| Crystal | Space group | System | Theory | Remark | Result |
|---|---|---|---|---|---|
| Ta | Im-3m | Li migration by the vacancy mechanism, on Ta's site, paired with a vacancy of Ta | PBEsol on r2SCAN geometries | the same calculation in r2SCAN missed its lab check on differences between solutes | Ea for diffusion, equilibrium cv 3.85 eV; extrinsic diffusion activation energy (fixed vacancy concentration) 0.58 eV |
| aqueous complexation reaction [Ce(H2O)8]³⁺ + CHO2⁻ = [Ce(CHO2)(H2O)7]²⁺ + H2O | - | ligand, in any protonation state: formate | LC-ωPBE-D3(BJ)/SMD//B3LYP-D4 with no outer waters | the same calculation in ωB97M-V/SMD missed its lab check; the method's mean absolute error on like measurements is 10.4 log units | base-10 logarithm of the binding constant K at 25 °C 5.6 |
| the reaction Si3H8* → SiH3SiH2SiH2* + H* on Co/Si-terminated CoSi(100) precovered with 3.2 Me-amd per nm² | - | 1.56 nm² cell, Me-amd: N,N'-dimethylacetamidinate | r2SCAN+rVV10//rev-vdW-DF2 | the same calculation in rev-vdW-DF2 missed its lab check on clean surfaces' barriers; the layer has a lower arrangement that the search missed; the slab's lower magnetic state isn't used | ETS − E(gas-phase reactant) -0.55 eV |
| reaction Rh(C2H4)2(Cp)* + O* → Rh(C2H4)2* + cyclo[CH(O)CHCHCHCH]* on Rh(100) | - | - | optB88-vdW//rev-vdW-DF2 | the same calculation in rev-vdW-DF2 missed its lab check; an adsorbate's ring lies on the surface, and has nearly left its metal; the saddle is only one stage's, and another may be higher; DFT didn't follow the whole path | reaction barrier referenced to the separately adsorbed reactants 1.26 eV |
| diffusion of S along the (11-24)[1-100] symmetric tilt GB in hcp Ru | - | - | DFT-r2SCAN | this method missed its lab check; may depend on the cell's width | migration energy of the substitutional sulfur–ruthenium vacancy complex along [22-4-3] 1.57 eV |
| reactant complex of the gas-phase oxidative addition Rh(EtCp)(CO) + HI → RhH(EtCp)I(CO) | - | singlet | PBE0-D3(BJ)//ωB97X-D3(BJ) | not checked against measurements | H − H(separated reactants) at 298 K -101.6 kJ mol⁻¹ |
| trigonal W2C (ditungsten carbide) | P-31m, #162 | N_i, another low site, N next to 6 W and 1 C, host C displaced off the lattice sites, 2.02 Å from the nearest ideal W site | DFT-r2SCAN | - | q_Bader(N) -1.60 e; QTAIM atomic basin volume of N 8.6 Å^3 |
| HfZrO4 | Pc | Rh on Hf's site, net spin 2 μB at charge +1 and 1 μB at charge 0 | HISS | such values missed their lab check | full width at half maximum of the emission band at 0 K for electron capture at charge +1 0.51 eV |
| the reactant complex of the gas-phase ligand exchange VCl4 + AlH(CH3)2 → VHCl3 + Al(CH3)2Cl | - | doublet | ωB97X-D3(BJ) | - | S − ΣS(free reactants) at 298 K, 1 bar -149.5 J/(mol K); Hirshfeld charge of the first reactant fragment 0.22 e; spin density summed over the first reactant's atoms 1.00 |
| (110) surface of copper, initially bare, with 11.2 nitrogen atoms added per square nanometer | - | recoil ejection of N from the surface, kick along the outward normal to the N atom, which has 4 N-Cu bonds to the surface and is outermost, 0.72 nm² cell at 0 K, one trajectory after a recoil of 6.331 eV | r2SCAN molecular dynamics | - | outward z-displacement of N at time 5.9 fs 0.54 angstrom; outward z-displacement of N at time 12.77 fs 1.07 angstrom; outward z-displacement of N at time 20.36 fs 1.50 angstrom; outward z-displacement of N at time 33.13 fs 2.03 angstrom; outward z-displacement of N at time 48.68 fs 2.55 angstrom; outward z-displacement of N at time 65.52 fs 3.06 angstrom |
| rhombohedral lanthanum aluminate | - | S_i, in the lowest form on its migration path | DFT-HSE06 | rough, as the host's stress is far from linear; a rival form or path lies close; not checked against measurements | lowest eigenvalue of the elastic dipole tensor in charge state +2, with the Fermi level at the VBM (positive for lattice expansion) 20.2 eV; middle principal elastic dipole moment at charge +2, Fermi level at VBM (sign convention: positive expands the crystal) 23.0 eV; highest elastic dipole principal value for the defect with charge +2, Fermi level at the top of the valence band (expansion positive) 39.2 eV |
| aqueous cleavage of the Si-O bond of the silicon oxynitride cluster model Si(NH2)2(OH)-OSiH3 by HF with HCl | - | 3 further explicit waters, etchant at 1 mol/L, its parts already together, associative path | ωB97M-V/SMD//B3LYP-D4 | this method missed its lab check | G_rel of the reactant complex (RC) at 25 °C, with the infinitely separated reactants set to zero -23.6 kJ mol⁻¹; activation free energy ΔG‡ from the isolated reactants to TS1 at 25 °C (H transfer with formation of the Si-F bond) -12.6 kJ mol⁻¹; ΔG(INT1, adduct) at 25 °C relative to separated reactants -61.5 kJ mol⁻¹; G(INT2, adduct) − G(separated reactants) at 25 °C -47.4 kJ mol⁻¹; Gibbs free energy change at 25 °C from the separated reactants to the third transition state (3 H transfers) -45.4 kJ mol⁻¹; Gibbs free energy of the third intermediate (adduct) relative to the separated reactants at 25 °C -108.4 kJ mol⁻¹ |
| cubic AlSb (aluminum antimonide) | F-43m, #216 | in tension along [100], other stresses relaxed | DFT-r2SCAN | - | true tensile stress at 1% strain 0.62 GPa; true tensile stress at 2.5% strain 1.57 GPa; true tensile stress at 5% strain 3.27 GPa; true tensile stress at 7.5% strain 5.01 GPa; true tensile stress at 10% strain 6.82 GPa; true tensile stress at 12.5% strain 8.62 GPa |
| wurtzite GaN | P63mc | S on N's site next to a vacancy of Ga, net spin 1 μB at charge -1 and 0 μB at charge -2 | HISS | such barriers missed their lab check, and real ones can be far lower | electron capture barrier Eb (classical, CCD, initial charge state q = -1) 0.34 eV; Marcus barrier for conduction-band electron capture by the -1 charge state 0.37 eV; Marcus hole-capture barrier, q = -2 0.95 eV |
| gas-phase ion-pair formation e⁻ + Pt(vtms)(CO)2 → Pt(vtms)(CO)⁻ + CO⁺ + e⁻ | - | vtms: vinyltrimethylsilane | r2SCAN-D4//ωB97X-D3(BJ) | not checked against measurements | thermochemical threshold at 0 K 14.33 eV |
| Zn_6 on clean β-Mo2N(001) | - | lowest form found, unreacted with the surface | RPBE | the same calculation in r2SCAN+rVV10 missed its lab check | binding energy per atom relative to isolated adatoms (positive = bound) 0.12 eV; single-atom removal energy, referenced to an isolated adatom on the surface 0.04 eV; E_f/atom, referenced to the bulk metal -0.21 eV; Eb = (E_slab + n E_atom − E_cluster/slab)/n 0.95 eV; reaction energy for dissociation into adsorbed fragments of 4 and 2 atoms 0.78 eV; reaction energy for dissociation into adsorbed fragments of 3 and 3 atoms 0.75 eV |
| amorphous In-Zn oxide (In:Zn = 1:3) | - | O atom (bonded to 2 In and 1 Zn; 3.08 Å from the defect) at an O vacancy with one H 3.9 Å away (charge -1; as H on metal; the missing O was bonded to 1 In and 3 Zn; the metals nearest to the vacant site are Zn at 1.5 Å, Zn at 1.7 Å, Zn at 1.8 Å, Zn at 2.6 Å and Zn at 2.9 Å) | LAK on r2SCAN geometries | such values missed their lab check; a learned potential made the glass; metals trap two of the electrons, and in HSE06 such forms are almost never as stable as charge +1 | oxygen-17 quadrupolar coupling C_Q 4.56 MHz |
| A-lanthanum oxide | - | Sc_La, net spin 1 μB at charge +1 and 0 μB at charge 0 | DFT-r2SCAN | one charge would lose its carrier to a band; the host also self-traps holes; such energies were too low in their lab check | vertical photoionisation energy for hole release from charge state +1 0.65 eV |
| gaseous BMe2(CH2Ph)⁻ | - | doublet, rearranged, anion of: (benzyl)dimethylborane | ωB97X-D3(BJ) | the ion is at best metastable | zero-point energy correction 5.255 eV |
| gaseous Mo(NH3) | - | name: amminemolybdenum | G0W0@ωB97X-D3(BJ)//ωB97X-D3(BJ) | not checked against measurements; a ground state's spin is unsure | ionization energy of occupied level 1, counted from the highest, degenerate levels grouped 5.5 eV; ionization energy of occupied level 2, counted from the highest, degenerate levels grouped 7.0 eV; ionization energy of occupied level 3, counted from the highest, degenerate levels grouped 7.2 eV; ionization energy of occupied level 4, counted from the highest, degenerate levels grouped 7.4 eV; ionization energy of occupied level 5, counted from the highest, degenerate levels grouped 12.5 eV; ionization energy of occupied level 6, counted from the highest, degenerate levels grouped 12.9 eV |
| shorted Ga0.67Sc0.33N thin-film capacitor (wurtzite structure, (0001) orientation) with TiB2(0001) electrodes terminated by boron | - | 8 cation planes thick, ordered alloy with zigzag chains of the rarer cation, AlB2-type TiB2 strained to fit the film, single domain | r2SCAN+rVV10 | the same calculation in HSE06 missed its lab check; the electrode is strained by up to 5.3%; an electrode reconstructed; an interface reacted | electron Schottky barrier height with polarization pointing away from the interface 1.68 eV; electron Schottky barrier height with polarization pointing toward the interface 2.62 eV; p-type Schottky barrier with polarisation pointing away from the interface 1.79 eV; hole Schottky barrier height with polarization pointing toward the interface 0.85 eV |
| SiH3SiH2SiH2 adsorbed on Si-terminated C54-TiSi2(111) precovered with 3.7 N(CH3)2 per nm² | - | 1.36 nm² cell | r2SCAN+rVV10//rev-vdW-DF2 | the same calculation in rev-vdW-DF2 missed its lab check on clean surfaces; the layer rearranges into a higher form than its reference, and a lower one may exist; an adsorbed state may be short-lived | reaction energy of formation from gaseous SiH4 and gaseous H2 0.07 eV; adsorption energy penalty vs. the clean surface (positive = weaker binding) 0.87 eV |
| one H2 molecule on free-standing graphene with a divacancy whose 4 rim atoms each carry one H | - | - | HSE06-D3(BJ) on r2SCAN+rVV10 geometries | r2SCAN+rVV10 missed its lab check on the few such cases measured | adsorption energy E_ads in the physisorbed state (negative when bound) -0.075 eV |
| 2H-aluminum nitride | - | nearest-neighbor Ca_Al–S_N pair, charge +1, spin 1/2, about Cs symmetry, nucleus: Al with 4 N at 1.85 to 1.97 Å, 1.97 Å from the atom with the most spin | DFT-HSE06 | the isotropic part lacks core polarization | principal ²⁷Al hyperfine coupling of smallest magnitude -16.4 MHz; ²⁷Al principal hyperfine constant Aii (middle in magnitude) -18.4 MHz; ²⁷Al principal hyperfine constant Aii (largest in magnitude) -19.2 MHz |
| bare GaP(110) surface | - | etch step CF3I(g) → CF2 (on 1 Ga) + F (on 1 Ga) + I (on 1 P) (CF3I breaking its C-I bond), 1.25 nm² cell | r2SCAN+rVV10 | not checked against measurements | adsorption energy of the unreacted molecule (negative = exothermic) -0.64 eV; reaction energy ΔEr from the isolated reactants to the product -0.53 eV |
| N-substituted o-HfO2 (Pca2₁, polar) with N on 3.12% of anion sites and compensating vacancies on 1.56% of O sites | - | clamped to the polar phase's (111) plane at +2% biaxial strain, in its own lowest orientation, Hf32O61N2 cell | DFT (LDA) | not checked against measurements | pseudocubic short-axis length 5.021 angstrom; intermediate pseudocubic lattice parameter 5.043 angstrom; longest cell edge in the pseudocubic setting 5.233 angstrom |
| clean Si(001)-2×1, strained by −1.5% in its plane | - | neutral Te atom on Si's site, 2.29 nm² cell | RPBE//r2SCAN+rVV10 | r2SCAN+rVV10 missed its lab check; its electronic state is in doubt; may include the trapping of the dopant's carrier | segregation energy from the ninth to the fourth atomic layer (between the dimer rows), negative if favourable -0.50 eV; segregation energy from the ninth to the sixth atomic layer, negative if favourable -0.19 eV |
| InGaZnO4 in the amorphous phase | - | Ga atom (bonded to 4 O; 2.45 Å from the defect) at interstitial H (charge +1; as a hydroxyl; nearest metals Ga at 2.5 Å, Ga at 2.5 Å, In at 2.8 Å, In at 2.8 Å and Ga at 3.2 Å) | DFT-r2SCAN | such values missed their lab check; a learned potential made the glass; includes a lasting rearrangement of the glass | ⁷¹Ga quadrupole coupling constant (C_Q) -25.0 MHz; EFG asymmetry parameter η 0.83 |
| Si(100)-(2×1) with the dangling bond of every dimer atom saturated by one H | - | C atom (in C6H14O3V; bonded to 3 H and C; one of 4 alike) of the adsorbed product of the step Si-H* + VO(OiPr)3 → Si-VO(OiPr)2* + iPrOH, coverage 0.85 per nm² | r2SCAN+rVV10 | the product may have lower forms | interatomic distance between bonded C and H atoms 1.09 angstrom; d(C–C) 1.52 angstrom; height h above the top non-H atom of the adsorbate-free slab 4.5 angstrom |
| elementary step *SiBr2N(CH3)2 → *SiBrN(CH3)2 + *Br over Sc/Si-terminated ScSi(010) (lattice parameters ordered c < a < b) | - | - | rev-vdW-DF2 | a reactant or product has no intact minimum; further bonds break past the saddle | Si-Br bond length in the transition state (breaking bond) 2.86 angstrom; imaginary frequency of the transition state (magnitude, rigid slab) 76 cm^-1; total net Bader charge of the adsorbed species in the TS geometry -1.02 e; ZPE correction to the forward barrier -0.02 eV |
| a-In–Ga–Zn–O with cation ratio In:Ga:Zn = 1:3:6 | - | Zn atom (bonded to 4 O; 3.46 Å from the defect) at an O vacancy holding one H (charge +1; as H on metal; the missing O was bonded to 2 Ga and 2 Zn; nearest metals Zn at 1.8 Å, Ga at 1.9 Å, Ga at 2.4 Å, Zn at 2.4 Å and Ga at 3.5 Å) | LAK on r2SCAN geometries | such values missed their lab check; a learned potential made the glass | electric quadrupole interaction constant C_Q(⁶⁷Zn) -14.8 MHz |
| Ir atom inserted into amorphous Y2O3 | - | charge +1, Fermi level at mid-gap, mean over cells' lowest sites | DFT-r2SCAN | not checked against measurements; a learned potential made the glass; the glass settled further in some cells | incorporation energy with respect to bulk Ir 1.63 eV; E_sol vs. isolated Ir atom -5.48 eV |